[r²SCAN+rVV10] (100) tetragonal ordered In0.8Al0.2As surface in #82, 4.7 Å slab (remark: doubtful): workfunction = 4.40 eV
[DFT-r2SCAN] monoclinic Ba3Zn4Ga2 in #12, neutral Ga vacancy, 27 atoms per supercell, pure elements as reference: defect formation enthalpy ΔHf = 1.05 eV